First-principles data

[DFT (r2SCAN)] Co1 Rh2 W1 in Ama2, No. 40: DOS within ~0.2 eV of EF = 0.517 states/eV per atom, degree of spin polarisation around EF = -12.60 %, largest local magnetic moment (spin contribution) = 1.400 μ_B